First-principles data

- amorphous indium gallium zinc oxide with an atomic ratio of In:Ga:Zn = 1:3:2, Zn atom (neighbours O at 1.88, 2.02, 2.09 and 2.09 Å; H at 1.77 Å; nearest metal Ga at 2.88 Å; 1.77 Å from the defect) at interstitial H (charge 0; as H on metal; nearest metals Zn at 1.8 Å, Ga at 2.4 Å, Ga at 2.6 Å, Ga at 3.1 Å and Ga at 3.3 Å): HSE06 on r²SCAN geometries (remark: a learned potential made the glass; this form is never the stable one in HSE06) s contribution to the local spin moment in the PAW sphere -0.008 electrons, p-electron spin moment of the atom within its PAW sphere 0.016 electrons, nd↑ − nd↓ in the atom's PAW sphere 0.061 electrons
- rutile TiO2 (space group P42/mnm), Al on Ti's site next to a vacancy of O, charge 0, spin 1/2, about C1 symmetry, nucleus: Ti with 6 O at 1.99 to 2.08 Å, with the most spin: r²SCAN on HSE06 geometries (remark: hardly checked against measurements for such a metal; the orbital term is left out, and may be large; in a test radical the isotropic part was over 25% off the all-electron value) dipolar hyperfine constant T for ⁴⁷Ti (A∥ = a_iso + 2T) 9.04 MHz